Computed values

Compound, System, Method, Remark, NQCC C_Q for ¹⁷O [MHz], Electric-field-gradient (EFG) asymmetry η
"a-InGaZnO4 (low density, 4.75 g/cc)", "O atom (bonded to 3 In at 2.06 to 2.15 Å), no defects, quench #3", DFT (r2SCAN), such values missed their lab check; a learned potential made the glass, 4.13, 0.42